First-principles data

[r²SCAN+rVV10] Li2SiSe3 [#9], (11-1) surface: surface energy = 0.52 J/m²
[Meep, on r²SCAN] calcium nickel oxide CaNi7O12 [#204]: contrast of the mask's dense lines = 96.4 %, mask's difference in best focus between two pitches = 11.5 nm
[r²SCAN+U] Mg3FeGe2O8 [Pmc21]: bulk modulus = 126 GPa
[DFT-r2SCAN] strontium praseodymium manganese oxide Sr3PrMn2O8 [#38]: formation energy = -2.90 eV per atom